Simulation summary

formula  system  functional  N(E) within ~0.2 eV of EF [states/eV per atom]
L21 TiAlRu₂(110) slab  8.5 Å film  DFT-PBE  0.690